Computed values

formula & case & theory & remark & adsorbed-product state energy with respect to the isolated reactants [eV] \\
\hline
amorphous HfO$_{2}$ with 6.7 OH/nm² & reaction O-[C4H12NSi]* + MoO2Cl2 → O-MoOCl2(O[C4H12NSi])* at a full inhibitor layer of bis(dimethylamino)dimethylsilane (bound by SiMe2(NMe2)2 + H* → SiC4H12N* + C2H7N; 1.7 per nm²), A = 1.19 nm² per cell & r2SCAN+rVV10 & not checked against measurements; one patch of a glass that a learned potential made & -1.13 \\